Simulation summary

Cu7Nb6 [R-3m], lattice parameters set to Nb6Pt7 values / r²SCAN / DOS within ~0.4 eV of E_F 0.905 states/eV per atom / spin polarization near E_F -8.72 % / maximum spin magnetic moment on a single atom 0.980 μ_B
ZrHfGaC [P3m1] / r2SCAN+rVV10 / DOS within ~0.4 eV of E_F 0.321 states/eV per atom